First-principles data

ferroelectric Pca2_1 ZrO$_2$(111) film sandwiched between Ru(0001) electrodes under short-circuit conditions, 6 cation planes thick, hcp Ru strained to fit the film, abrupt single-domain model, polarization counted from cubic fluorite, with 1/2 H added for each outermost cation at its top interface, polarized toward the top interface
functional: LDA on r2SCAN+rVV10 geometries
remark: not checked against measurements; includes any change in the interface's reconstruction
uncorrected ΔE$_H$ vs. stoichiometric interface and H$_2$ (0 K): -0.72 eV per H added

a shorted capacitor of wurtzite Al0.67Sc0.33N (0001) between Mo(110) electrodes, 8 cation planes thick, ordered alloy with zigzag chains of the rarer cation, bcc Mo strained to fit the film, abrupt single-domain model, with 1/3 H added for each outermost cation at its top interface, polarized toward the top interface
functional: RPBE on r2SCAN+rVV10 geometries
remark: not checked against measurements; includes any change in the interface's reconstruction
uncorrected ΔE$_H$ vs. stoichiometric interface and H$_2$ (0 K): -0.33 eV per H added

MFM capacitor at V = 0 (film: Pca21 Hf$_{0.5}$Zr$_{0.5}$O$_2$ (001), both electrodes: RuO$_2$ (100) with O termination), 8 cation planes thick, ordered alloy, rutile RuO2 strained to fit the film, abrupt single-domain model, polarization counted from cubic fluorite, with 1/2 H added for each outermost cation at its top interface, polarized toward the top interface
functional: RPBE on r2SCAN+rVV10 geometries
remark: not checked against measurements; an electrode reconstructed; an energy is sensitive to spin; the reference film became distorted at an interface; includes any change in the interface's reconstruction
uncorrected ΔE$_H$ vs. stoichiometric interface and H$_2$ (0 K): -0.51 eV per H added